First-principles data

monoclinic Na4Mn2Si3O10 [No. 15], (001) facet
functional: r²SCAN+U
ionization potential (IP): 4.28 eV

monoclinic Bi2MgTiO6 [No. 14]
functional: r²SCAN+rVV10
incompressibility: 165 GPa

B2 ScRh, (110) facet
functional: DFT (r2SCAN)
adsorption energy of CO calculated with the r²SCAN functional: -2.107 eV

AgAuZn2 [Fm-3m], (110) surface
functional: BEEF-vdW, on RPBE's structures
adsorption energy ΔE_ads of OH calculated with the BEEF-vdW functional: -0.34 eV
adsorption energy ΔE_Cl calculated with the BEEF-vdW functional: -0.98 eV
difference in adsorption energies (Cl minus OH) at the BEEF-vdW level: -0.64 eV

hexagonal Sc3InN2 [No. 194], face: (0 0 1)
functional: r²SCAN, with faces that a learned potential relaxed and DFT didn't
formation energy of a 5 nm nanoparticle from MLIP-relaxed slabs (no DFT relaxation): -1.422 eV atom⁻¹

rhombohedral Hf3TiN4 [No. 166], (01-18) facet
functional: DFT (r2SCAN)
vacuum work function: 2.23 eV

monoclinic Sr2SiO4
functional: DD-r²SCANH with spin-orbit coupling
difference between the lowest direct and fundamental band gaps (E_dir − E_g) in DD-r2SCANH: 0.04 eV

tetragonal Cd4TeSe2S [No. 121], point defect Cl_S
functional: a hydrogen-like model (on r²SCAN+rVV10's band mass)
remark: a hydrogen-like estimate
HSE06 donor ionization energy: 0.02 eV
deepest defect level from the nearest band edge (HSE06): 0.02 eV